DFT results

wurtzite indium monoarsenide (space group P63mc, hexagonal)
functional: r2SCAN
incompressibility: 57 GPa
expt.: InAs (F-43m): bulk modulus 59.1 GPa (300 K, average of literature values)